Simulation summary

| Formula | Symmetry | Theory | Remark | Energy of formation [eV per atom] |
|---|---|---|---|---|
| CdLaSn | P63/mmc | optB88-vdW | doubtful: it includes the strain energy of another functional's geometry | -0.51 |
| Ta3W2Ru | P4/mmm, No. 123 | optB88-vdW | - | -0.23 |